Calculated properties

a-HfO$_2$/a-SiO$_2$ MIM structure (TiN(001) electrodes, added O dose of 1.7 × 10¹⁴ atoms/cm²), Si atom (bonded to 4 O at 1.61 to 1.63 Å; 3.5 Å into the amorphous SiO2 from the electrode's outer plane) in a stack
functional: LAK ΔSCF on r2SCAN geometries
remark: atoms' shifts narrowly missed their lab check; one small model of the interface; the oxide's binding energies are probably too high
BE(Si 2p) from the Fermi level after calibration against a single measured line: 103.13 eV

4H-SiC/SiO$_2$ heterostructure formed on the polar faces, mean line of the regular Si atoms inside the 4H-SiC in a stack
functional: PBEsol ΔSCF on HSE06 geometries
remark: one small model of the interface
Si 2p binding energy relative to the 4H-SiC valence band maximum, calibrated to one measured line: 99.78 eV